According to DFT (r2SCAN), a sheet of GeGa2Te4 in R3m (1 layer) has an electronic DOS in a window of about ±0.2 eV centered on the Fermi energy of 0.209 states/eV per atom.